Simulation summary

Crystal; Space group; Functional; Result
Fe₂NbSn; Fm3̄m, cubic; DFT (r2SCAN); "ε1 at 633 nm 3.7; imaginary part of the relative permittivity at 633 nm 19"
Pd₂In₃; P3̄m1, trigonal; DFT (r2SCAN); "reflection dip wavelength λ_dip 460 nm; reflectivity at the dip 53 %"
C₃₂H₂₆O₂; P1̄, triclinic; r²SCAN+rVV10 shifted to the HSE06 gap; "refractive index in the long-wavelength limit 2.01; clamped-ion dielectric permittivity ε(∞) 4.04; refractive index at 589 nm 2.56; Δn (long-wavelength limit) 0.693; birefringence value (Δn) at λ = 589 nm 1.804; threshold energy for direct absorption of 1 per micrometer 2.21 eV"
Ti₂Pd₂In; P4₂/mnm, tetragonal; DFT (r2SCAN); "width of the hyperbolic region 0.00 eV; mean ε2 over 800–2500 nm (interband only, no Drude term) 44"
Ba3In7Ga4; C2/m; DFT (r2SCAN); formation energy per atom -0.5 eV/atom
NiIrSe₄; C2/m, monoclinic; r²SCAN+rVV10; "shear modulus μ 31.9 GPa; Young's modulus 82.5 GPa; Poisson's coefficient ν 0.29; ρ 8.22 g/cc; bulk modulus (K) 57.4 GPa; A^U 2.2"
CsYCo₂Br₈; C2/m, monoclinic; hybrid DFT (HSE06); maximum magnitude of the atomic-sphere moment μ(Co) 2.60 Bohr magnetons
BaGd₂S₄; Pnma, orthorhombic; r²SCAN+rVV10 shifted to the HSE06 gap; "refractive index in the long-wavelength limit 2.37; clamped-ion dielectric permittivity ε(∞) 5.64; refractive index at 589 nm 2.51; Δn (long-wavelength limit) 0.052; birefringence value (Δn) at λ = 589 nm 0.067; threshold energy for direct absorption of 1 per micrometer 3.19 eV"
Tl2MoF6; P-3m1; r²SCAN+U shifted to the HSE06 gap; "real part of the refractive index at 589 nm with the electric field perpendicular to c 1.87; RI at 589 nm (along c) 1.84"
Ba₂Sr₆RhAu; Fm3̄m, cubic; DFT (r2SCAN); "fractional change in magnetic moment per fractional change in volume 2.96; bulk modulus (K) 19.2 GPa"
Mo₂RhPt₅; Amm2, orthorhombic; DFT (r2SCAN); "reflection dip wavelength λ_dip 580 nm; reflectivity at the dip 62 %"
Zr₂WO₄(PO₄)₂; Pbcn, orthorhombic; DFT (r2SCAN); "me*[001] 1.2 mₑ; electron effective mass along b 21 mₑ; electron effective mass me* along the a direction 30 mₑ"
Sr₄In₂N; I4₁/amd, tetragonal; DFT (r2SCAN); "principal EFG component Vzz at the In site -5.91 ×10²¹ V/m²; quadrupole asymmetry parameter for indium 0.35; In quadrupolar coupling magnitude 110 MHz; In NQR frequency ν_NQR (highest line) 18.2 MHz; principal EFG component Vzz at the N site -0.67 ×10²¹ V/m²; quadrupole asymmetry parameter for nitrogen 0.00"
NaPaAs₂; R3̄m, rhombohedral; r²SCAN+rVV10 shifted to the HSE06 gap; "calculated onset–gap separation (E_onset − E_gap) 0.10 eV; threshold energy for direct absorption of 10 per micrometer 1.96 eV; α at 589 nm (direct transitions only) 25 per μm; ideal solar conversion efficiency of a 0.5 micron thick PV cell without phonon-assisted absorption 23.9 %"
ScHfSi2; Amm2; DFT (r2SCAN); "L* value 73; a* value 2; color parameter b* -3; C* 4"
Ba₂AuI; R3m, rhombohedral; r²SCAN+rVV10; cell volume per atom 41 Å³/atom